- WPb$_3$S$_4$Se$_4$ [R3m, #160]: mBEEF optical reflectivity at a wavelength of 589 nm 36.70 %, refractive index n (λ = 589 nm) 3.236, extinction coefficient κ (λ = 589 nm) 1.583, refractive index n (λ = 193 nm) 1.392, extinction coefficient κ (λ = 193 nm) 1.954
- TaCu [Pm$\bar{3}$m, #221]: PBEsol optical reflectivity at a wavelength of 589 nm 57.87 %, refractive index n (λ = 589 nm) 2.971, extinction coefficient κ (λ = 589 nm) 3.526, refractive index n (λ = 193 nm) 1.605, extinction coefficient κ (λ = 193 nm) 2.231
- Ba$_2$SrIn$_3$Sn$_3$H$_3$ [R3, #146]: HSE12 optical reflectivity at a wavelength of 589 nm 42.27 %, refractive index n (λ = 589 nm) 4.539, extinction coefficient κ (λ = 589 nm) 0.878, refractive index n (λ = 193 nm) 0.816, extinction coefficient κ (λ = 193 nm) 1.931
- Pd$_3$Ge [Pmmn, #59]: r2SCAN optical reflectivity at a wavelength of 589 nm 57.73 %, refractive index n (λ = 589 nm) 2.436, extinction coefficient κ (λ = 589 nm) 3.353, refractive index n (λ = 193 nm) 1.652, extinction coefficient κ (λ = 193 nm) 1.735
- SnTiSe$_4$ [P$\bar{4}$2c, #112]: r2SCAN optical reflectivity at a wavelength of 589 nm 31.47 %, refractive index n (λ = 589 nm) 3.394, extinction coefficient κ (λ = 589 nm) 0.709, refractive index n (λ = 193 nm) 1.742, extinction coefficient κ (λ = 193 nm) 1.335
- β-Fe$_2$PO$_5$: r2SCAN (remark: not the ground state) optical reflectivity at a wavelength of 589 nm 8.008 %, refractive index n (λ = 589 nm) 1.785, extinction coefficient κ (λ = 589 nm) 0.071, refractive index n (λ = 193 nm) 1.676, extinction coefficient κ (λ = 193 nm) 0.598
- tetragonal WO3 [P4/ncc], +0.75% uniaxial strain along [001]: PBEsol (remark: doubtful) optical reflectivity at a wavelength of 589 nm 28.81 %, extinction coefficient κ (λ = 589 nm) 0.791
- Ni2In [Cmcm], -1.5% uniaxial strain along [100]: r2SCAN optical reflectivity at a wavelength of 589 nm 55.31 %, refractive index n (λ = 589 nm) 1.854, extinction coefficient κ (λ = 589 nm) 2.906, refractive index n (λ = 193 nm) 1.405, extinction coefficient κ (λ = 193 nm) 2.280
- Ti$_2$TaVN$_2$ [P4mm, #99]: MS1 optical reflectivity at a wavelength of 589 nm 54.82 %, refractive index n (λ = 589 nm) 2.807, extinction coefficient κ (λ = 589 nm) 3.218, refractive index n (λ = 193 nm) 1.628, extinction coefficient κ (λ = 193 nm) 2.297
- elemental gallium [Pa$\bar{3}$, #205]: PBEsol optical reflectivity at a wavelength of 589 nm 93.77 %, refractive index n (λ = 589 nm) 0.859, extinction coefficient κ (λ = 589 nm) 7.188, refractive index n (λ = 193 nm) 0.129, extinction coefficient κ (λ = 193 nm) 2.166; vs measured: Ga (phase not stated): refractive index 2.4 (at 633 nm, labelled ordinary ray)
- TiCoSi [Pnma, #62], -1% uniaxial strain along [100]: r2SCAN optical reflectivity at a wavelength of 589 nm 55.47 %, refractive index n (λ = 589 nm) 3.687, extinction coefficient κ (λ = 589 nm) 3.340, refractive index n (λ = 193 nm) 1.700, extinction coefficient κ (λ = 193 nm) 1.879
- SrPtGa [P213]: r2SCAN optical reflectivity at a wavelength of 589 nm 44.87 %, refractive index n (λ = 589 nm) 2.672, extinction coefficient κ (λ = 589 nm) 2.429, refractive index n (λ = 193 nm) 1.407, extinction coefficient κ (λ = 193 nm) 1.129
- PbMgSe$_2$ [Pmmn, #59]: DSH optical reflectivity at a wavelength of 589 nm 34.00 %, refractive index n (λ = 589 nm) 3.795, refractive index n (λ = 193 nm) 1.709, extinction coefficient κ (λ = 193 nm) 1.661
- YWAs$_3$ [P2$_1$/m, #11], -1.5% biaxial strain in the (001) plane: PBEsol optical reflectivity at a wavelength of 589 nm 40.81 %, refractive index n (λ = 589 nm) 2.667, extinction coefficient κ (λ = 589 nm) 2.139, refractive index n (λ = 193 nm) 1.571, extinction coefficient κ (λ = 193 nm) 1.748
- KBiN2 [Fd-3m], on the lattice of KTaN2: PBEsol optical reflectivity at a wavelength of 589 nm 25.64 %, refractive index n (λ = 589 nm) 2.105, extinction coefficient κ (λ = 589 nm) 1.297, refractive index n (λ = 193 nm) 1.790, extinction coefficient κ (λ = 193 nm) 1.194
- mercuric molybdate [P2/c, #13]: HSE06 (remark: doubtful: two programs disagree under PBEsol) optical reflectivity at a wavelength of 589 nm 16.41 %
- Zn2PbSrO2S2 [P3m1, no. 156], +2.4% axial strain in the [11-20] direction: HSE06+BSE optical reflectivity at a wavelength of 589 nm 20.65 %, refractive index n (λ = 589 nm) 2.666
- Sr$_2$LuInTe$_4$ [P2/m, #10], at 2 GPa: r2SCAN optical reflectivity at a wavelength of 589 nm 31.03 %, refractive index n (λ = 589 nm) 3.392, extinction coefficient κ (λ = 589 nm) 0.619, refractive index n (λ = 193 nm) 1.242, extinction coefficient κ (λ = 193 nm) 2.159
- Fe$_6$CoMn$_2$Ni$_3$ [P4mm, #99]: r2SCAN (remark: doubtful) optical reflectivity at a wavelength of 589 nm 63.16 %, refractive index n (λ = 589 nm) 3.039, extinction coefficient κ (λ = 589 nm) 4.085, refractive index n (λ = 193 nm) 1.015, extinction coefficient κ (λ = 193 nm) 2.007
- hafnium germanate [Cmmm, #65], -2.4% biaxial strain in the (100) plane: HSE06+BSE optical reflectivity at a wavelength of 589 nm 12.43 %, refractive index n (λ = 589 nm) 2.089
- Nb3TiC2N2 [P3m1]: MS-B86bl optical reflectivity at a wavelength of 589 nm 42.94 %, refractive index n (λ = 589 nm) 3.698, extinction coefficient κ (λ = 589 nm) 1.963, refractive index n (λ = 193 nm) 2.299, extinction coefficient κ (λ = 193 nm) 2.184
- Eu2Au10AlGa [P-4m2], on the lattice of Ca2Au10AlGa: r2SCAN optical reflectivity at a wavelength of 589 nm 57.98 %, refractive index n (λ = 589 nm) 2.517, extinction coefficient κ (λ = 589 nm) 3.405, refractive index n (λ = 193 nm) 1.405, extinction coefficient κ (λ = 193 nm) 1.564
- TaFeGa$_5$ [P4/mmm, #123], -1.5% biaxial strain in the (001) plane: optPBE-vdW optical reflectivity at a wavelength of 589 nm 51.21 %, refractive index n (λ = 589 nm) 3.270, extinction coefficient κ (λ = 589 nm) 2.928, refractive index n (λ = 193 nm) 1.268, extinction coefficient κ (λ = 193 nm) 3.064
- TaW$_2$Al$_6$ [C222, #21]: PBEsol optical reflectivity at a wavelength of 589 nm 48.80 %, refractive index n (λ = 589 nm) 2.527, extinction coefficient κ (λ = 589 nm) 2.702, refractive index n (λ = 193 nm) 1.776, extinction coefficient κ (λ = 193 nm) 3.343
- L12 TiPt$_3$ [Pm$\bar{3}$m, #221], -3% uniaxial strain along [110], other dimensions held: r2SCAN optical reflectivity at a wavelength of 589 nm 61.62 %, refractive index n (λ = 589 nm) 5.589, extinction coefficient κ (λ = 589 nm) 3.851, refractive index n (λ = 193 nm) 1.258, extinction coefficient κ (λ = 193 nm) 1.984
- ScHfGa$_4$ [F$\bar{4}$3m, #216], on the lattice of ScHfAl4: PBEsol optical reflectivity at a wavelength of 589 nm 62.86 %, refractive index n (λ = 589 nm) 4.616, extinction coefficient κ (λ = 589 nm) 4.263, refractive index n (λ = 193 nm) 0.978, extinction coefficient κ (λ = 193 nm) 2.787
- Ta7Ni [I4/mmm]: r2SCAN optical reflectivity at a wavelength of 589 nm 63.16 %, refractive index n (λ = 193 nm) 1.669, extinction coefficient κ (λ = 193 nm) 2.998
- Mn$_2$FeGaN [P4/mmm, #123]: rMS-RPBEl optical reflectivity at a wavelength of 589 nm 39.54 %, refractive index n (λ = 589 nm) 3.358, extinction coefficient κ (λ = 589 nm) 1.795, refractive index n (λ = 193 nm) 1.305, extinction coefficient κ (λ = 193 nm) 2.269
- Ni$_5$Ag$_4$ [I4/mmm, #139], on the lattice of Pd5Ag4: r2SCAN optical reflectivity at a wavelength of 589 nm 63.09 %, refractive index n (λ = 589 nm) 1.830, extinction coefficient κ (λ = 589 nm) 3.439, refractive index n (λ = 193 nm) 0.977, extinction coefficient κ (λ = 193 nm) 1.481
- γ′-tetracobalt nitride, at 16 GPa: PBEsol (remark: doubtful: two programs disagree under PBEsol) optical reflectivity at a wavelength of 589 nm 57.39 %, extinction coefficient κ (λ = 589 nm) 3.319, extinction coefficient κ (λ = 193 nm) 1.779
- CaCu$_4$SbAs [Cmmm, #65], at 12 GPa: OFR2 optical reflectivity at a wavelength of 589 nm 53.12 %, refractive index n (λ = 589 nm) 3.563, extinction coefficient κ (λ = 589 nm) 3.095, refractive index n (λ = 193 nm) 1.594, extinction coefficient κ (λ = 193 nm) 1.950
- CuVO$_3$ [Im$\bar{3}$, #204], +0.8% biaxial strain in the (111) plane: PBEsol optical reflectivity at a wavelength of 589 nm 28.22 %, refractive index n (λ = 589 nm) 1.660, extinction coefficient κ (λ = 589 nm) 1.475, refractive index n (λ = 193 nm) 1.801, extinction coefficient κ (λ = 193 nm) 1.048